RhCuB [Fdd2] was studied in DFT-r2SCAN, where its mean net atomic charge of Rh from Bader analysis equals -0.30 e, its mean net atomic charge of Cu from Bader analysis equals 0.28 e and its mean net atomic charge of B from Bader analysis equals 0.02 e.
Bi2MgSe4 [R-3m] was studied in r2SCAN+rVV10, where its mean net atomic charge of Bi from Bader analysis equals 1.12 e, its mean net atomic charge of Mg from Bader analysis equals 1.67 e and its mean net atomic charge of Se from Bader analysis equals -0.98 e.
Within DFT-r2SCAN, NbNi4Al5 [P4/mmm] is found to have a mean net atomic charge of Nb from Bader analysis of 0.06 e, a mean net atomic charge of Ni from Bader analysis of -1.94 e and a mean net atomic charge of Al from Bader analysis of 1.54 e.
ordered Sn0.5Ge0.5Se [P2_1/m] was studied in r2SCAN+rVV10, where its mean net atomic charge of Sn from Bader analysis equals 0.86 e, its mean net atomic charge of Ge from Bader analysis equals 0.69 e and its mean net atomic charge of Se from Bader analysis equals -0.78 e.
Ta2NbCo9 [R-3m] was studied in DFT-r2SCAN, where its mean net atomic charge of Ta from Bader analysis equals 1.28 e, its mean net atomic charge of Nb from Bader analysis equals 1.21 e and its mean net atomic charge of Co from Bader analysis equals -0.42 e.
Ba6RhN2I3 [C2/m] was studied in r2SCAN+rVV10, where its mean net atomic charge of Ba from Bader analysis equals 1.27 e, its mean net atomic charge of Rh from Bader analysis equals -1.53 e, its mean net atomic charge of N from Bader analysis equals -1.84 e and its mean net atomic charge of I from Bader analysis equals -0.80 e.
UAl [Pmma] was studied in DFT-r2SCAN, where its mean net atomic charge of U from Bader analysis equals 0.03 e and its mean net atomic charge of Al from Bader analysis equals -0.03 e.
Within r2SCAN+rVV10, BaSr2ThSe7 [Imm2] is found to have a mean net atomic charge of Ba from Bader analysis of 1.40 e, a mean net atomic charge of Sr from Bader analysis of 1.54 e, a mean net atomic charge of Th from Bader analysis of 2.23 e and a mean net atomic charge of Se from Bader analysis of -0.96 e.